{"formula": "cubic Zn2NiTi", "sg": "Fm-3m, cubic", "xc": "r²SCAN", "net magnetization [μB per atom]": 0.00}
{"formula": "orthorhombic TcNbB3", "sg": "Cmcm, orthorhombic", "case": "(111) facet", "xc": "r²SCAN", "work function Φ [eV]": 4.53}
{"formula": "monoclinic SnYNaS4", "sg": "P2/c, monoclinic", "xc": "HSEsol", "low-frequency dielectric constant": 11.8}
{"formula": "orthorhombic Ti2HfN", "sg": "Cmmm, orthorhombic", "xc": "r²SCAN", "bulk modulus K [GPa]": 157}
{"formula": "BeGeB2N4", "sg": "I-42m", "case": "(110) surface", "xc": "r²SCAN", "surface energy [J m⁻²]": 2.21}
{"formula": "rhombohedral Co2Ge3Te3", "sg": "R-3, rhombohedral", "case": "temperature: 600, bands: hse06, doping: 21", "xc": "r2SCAN's bands fitted to HSE06's (with spin-orbit coupling)", "bandgap of the input band structure (HSE06 with spin-orbit coupling, negative if the bands overlap) [eV]": 0.77}
{"formula": "cubic Nb2BaNaO6", "sg": "Fm-3m, cubic", "xc": "r2SCAN, with independent particles", "k (film, λ = 248 nm)": 0.95, "index of refraction of the film at 248 nm": 2.57}
{"formula": "tetragonal InPtLi2", "sg": "P4/nmm, tetragonal", "xc": "r²SCAN", "hyperbolic window width ΔE [eV]": 0.00, "chroma": 10, "L*": 85, "CIELAB red–green component": 0.00, "colour coordinate b*": 10, "minimum principal-axis plasma energy ħω_p,min [eV]": 3.98}
{"formula": "tetragonal Al4Cu9Sr", "sg": "I4/mcm, tetragonal", "xc": "r²SCAN", "net magnetization [μB per atom]": 0.00}
{"formula": "tetragonal GaNi8Co7", "sg": "P4/mmm, tetragonal", "case": "(100) facet", "xc": "r²SCAN", "surface energy [J m⁻²]": 2.28}
{"formula": "trigonal ZnSrOTe", "sg": "P3m1, trigonal", "case": "carriers: holes", "xc": "a model fitted to full electron-phonon transport (PBEsol, on bands fitted to HSE06's, with spin-orbit coupling)", "highest direction-averaged hole power factor (PF), modeled by a fit to full matrix elements [μW/(cm K²)]": 3.7}
{"formula": "orthorhombic ZnTeO3", "sg": "Pnma, orthorhombic", "xc": "r²SCAN", "bulk modulus K [GPa]": 82}
{"formula": "tetragonal AlLiTe2", "sg": "I-42d, tetragonal", "xc": "r²SCAN", "V/N [Å³/atom]": 30.2}
{"formula": "orthorhombic ReNbS4", "sg": "Pmma, orthorhombic", "xc": "HSE06+D3", "E_f [eV atom⁻¹]": -1.03}
{"formula": "monoclinic Ti6FeSbO16", "sg": "P2, monoclinic", "xc": "r2SCAN+U", "bulk modulus K [GPa]": 225}
{"formula": "calcite-type FeBO3", "case": "temperature: 300", "xc": "Boltzmann equation in the hybrid HSE06", "average phonon broadening relative to mode frequency at room temperature from the BTE with the HSE06 hybrid functional [%]": 1.17, "relative coherence contribution to the lattice thermal conductivity at room temperature (BTE, HSE06) [%]": 2.41}
{"formula": "monoclinic FeMn2CsO6", "sg": "C2/m, monoclinic", "xc": "r2SCAN+U", "E_f [eV atom⁻¹]": -1.89}
{"formula": "breyite (CaSiO3)", "xc": "HSE06", "computed band-gap energy [eV]": 6.59}
{"formula": "orthorhombic Tc5YSi", "sg": "Amm2, orthorhombic", "xc": "r²SCAN", "density ρ [g/cc]": 8.55, "formation energy ΔEcp relative to the most competing phases [meV/atom]": 167, "cohesive energy [eV atom⁻¹]": 5.90, "D(EF) [per eV per atom]": 1.14}
{"formula": "cubic SnAlNb6", "sg": "Pm-3, cubic", "case": "(100) facet", "xc": "PBEsol", "surface energy [J m⁻²]": 2.18}
{"formula": "orthorhombic Ti4ThHgAg2O12", "sg": "Immm, orthorhombic", "xc": "r2SCANh", "computed band-gap energy [eV]": 1.84}
{"formula": "cubic BiCoZr", "sg": "F-43m, cubic", "xc": "derived from AMSET without the carriers' screening of phonons (r2SCAN's bands fitted to HSE06's, with spin-orbit coupling), and from the phonons' Boltzmann equation (r2SCAN)", "figure of merit zT at 900 K and optimal hole doping, with κl scaled from its 300 K value": 0.61}
{"formula": "tetragonal Ni4ZrDy3B16", "sg": "I-4m2, tetragonal", "case": "(111) facet, no spin", "xc": "r²SCAN", "work function Φ [eV]": 4.33}
{"formula": "SiAs4S4", "sg": "I-4", "case": "carriers: holes", "xc": "a model fitted to full electron-phonon transport (PBEsol, on bands fitted to HSE06's, with spin-orbit coupling)", "highest direction-averaged hole power factor (PF), modeled by a fit to full matrix elements [μW/(cm K²)]": 7.2}
{"formula": "rhombohedral IrInS3", "sg": "R-3, rhombohedral", "xc": "HSE06", "computed smallest valence-to-conduction band separation at the same k-point [eV]": 1.93}
{"formula": "orthorhombic Pt8Y8O27", "sg": "Pmm2, orthorhombic", "case": "(100) facet", "xc": "r²SCAN", "surface energy [J m⁻²]": 1.98}
{"formula": "Pt2BiS", "sg": "P4/nmm", "case": "(111) surface", "xc": "r²SCAN", "surface energy [J m⁻²]": 0.03}
{"formula": "tetragonal PdSr3H4O", "sg": "P4/mmm, tetragonal", "xc": "r2SCAN+rVV10", "bulk modulus K [GPa]": 63}
{"formula": "PtSnO4", "sg": "P2/m", "xc": "HSE06", "computed smallest valence-to-conduction band separation at the same k-point [eV]": 2.59}
{"formula": "monoclinic NdBN2", "sg": "P21, monoclinic", "xc": "r2SCAN+rVV10", "E_f [eV atom⁻¹]": -1.54}
{"formula": "chalcopyrite BeSiP2", "case": "carriers: electrons", "xc": "PBEsol, with HSE06's band energies", "electron mobility μe along the most favorable axis, from full electron–phonon matrix elements [cm² V⁻¹ s⁻¹]": 570, "ab-plane electron mobility μe for tetragonal, trigonal or hexagonal symmetry [cm² V⁻¹ s⁻¹]": 570, "electron mobility μn parallel to c (tetragonal, trigonal or hexagonal symmetry) [cm² V⁻¹ s⁻¹]": 530, "density-of-states-mass-weighted electron mobility [cm² V⁻¹ s⁻¹]": 430, "τm (electrons) [fs]": 110, "absolute value of the Seebeck coefficient S at n = 10¹⁸ cm⁻³ (n-type, same model) [μV/K]": 440}
{"formula": "hexagonal WSi4As2P4", "sg": "P-6m2, hexagonal", "xc": "HSE06", "computed band-gap energy [eV]": 0.72}